| crystal | symmetry | system | functional | atomic volume [Å^3/atom] |
|---|---|---|---|---|
| RhPd | P4/mmm | - | PBEsol | 14 |
| BaCaHf2O6 | Fm-3m | - | PBEsol+U | 14 |
| tetragonal SnGe2Te3 | I4/mmm | - | LDA | 27 |
| monoclinic Pb2Zn2Se3Te | Pm | - | PBEsol | 28 |
| SbO | Pm-3m | - | WC | 17 |
| Fe6Co | C2/m | +0.8% biaxial strain in the (001) plane | PBE | 12 |
| cubic InH3 (indigane) | Pm-3m | - | PET-OMat-S (machine-learned potential) | 14 |
| orthorhombic Mo2GeSi3 | Amm2 | - | BLYP | 15 |
| tetragonal SrAl2ZrO6 | P4/mmm | - | PBEsol | 10 |
| orthorhombic NbMo5 | Cmmm | +1% biaxial strain in the (001) plane | PET-MAD-S 1.6 (machine-learned potential) | 16 |
| hexagonal Na2MgCd | P63/mmc | +3% uniaxial strain along [1-100] | PBE | 29 |
| orthorhombic Zr3Sn3N8 | Imm2 | - | PBE | 14 |
| TiNbSi2 | Pmmm | +1.5% uniaxial strain along [010] | PBE | 15 |
| monoclinic Pb2Sn2SeSTe2 | Pm | - | PBE | 31 |
| orthorhombic Cd3ZnSe4 | Cmmm | - | PET-OMat-S (machine-learned potential) | 23 |
| monoclinic Zn8S2Se3Te3 | Pm | -4.5% biaxial strain in the (001) plane | Stillinger-Weber (force field) | 23 |